Calculated properties

| Crystal | Theory | Distance from the central V to the ligand Br atom [Å] | Partial charge on the central V from IAO population analysis [e] | net Bader charge on the V center [e] |
|---|---|---|---|---|
| gaseous VBr4 | PBE0-D3(BJ) | 2.273 | 1.04 | 1.70 |
| gaseous VBr2 | PBE0-D3(BJ) | 2.338 | 1.00 | 1.27 |